{"formula": "nonpolar o-phase (Pbcn) HfO2 (101) film with 3 layers of metal ions and vacuum on both sides", "case": "pristine surface, indexed using lattice parameters 4.9, 5.7 and 5.2 Å", "xc": "r²SCAN on r²SCAN+rVV10 geometries", "remark": "not checked against measurements; the film left that phase as it relaxed, and what it became depends on the search", "surface excess energy per unit area relative to the parent crystal, averaged over both sides [J m-2]": 1.388, "energy with respect to the bulk monoclinic (P21/c) phase [meV per cation]": 1271.0, "abs. face-to-face vacuum-level offset [eV]": 0.00}
{"formula": "free-standing Hf0.5Zr0.5O2 slab (parent phase: polar orthorhombic Pca21, orientation: (101), cation layers: 8)", "case": "polarization along c, alternating Hf and Zr planes, 1 O per 37 Å² cell on each surface replaced by 2 F each", "xc": "HSE06 on r²SCAN+rVV10 geometries", "remark": "not checked against measurements; includes the effect of the field from its faces' net charge; it may have no barrier to the lower form; only metastable", "area-normalized excess energy ΔE/2A (average of both faces, relative to the crystal and free HF and H2O at 0 K) [J m-2]": 0.418, "relative energy (references: monoclinic P21/c bulk, free HF and free H2O, 0 K) [meV per cation]": 186.6, "oxygen-to-fluorine substitution energy of the bare film per O replaced by 2 F (reactant HF, byproduct H2O, negative if favorable) [eV]": -3.164}
{"formula": "substrate-free ZrO2 film 4 cation layers thick, cut parallel to the (112) plane of the tetragonal P42/nmc crystal", "case": "pristine surface, indexed using lattice parameters 3.6, 3.6 and 5.2 Å", "xc": "one-shot HSE06 on r²SCAN+rVV10 orbitals and geometries", "remark": "not checked against measurements; the film left that phase as it relaxed, and what it became depends on the search", "surface excess energy per unit area relative to the parent crystal, averaged over both sides [J m-2]": 1.296, "energy with respect to the bulk monoclinic (P21/c) phase [meV per cation]": 844.5}